Simulation summary

1. Li4CaHgSn2 (space group R-3m, no. 166): MACE-MPA-0 (machine-learned potential) lowest zone-centre optic mode frequency (negative when imaginary) 26.82 cm⁻¹